Calculated properties

At the r²SCAN+rVV10 level, GdPSe2S2 in P-1, triclinic shows a m*_e (∥ layers) of 0.88 m₀, a m*_DOS (electrons) of 1.8 m₀, an effective density of states at the conduction band edge at 300 K of 6e+19 cm⁻³, a ΔE to next CB (same spin) of 0.28 eV, an effective mass (holes) of 1.5 m₀ and an in-plane hole effective mass of 1.2 m₀.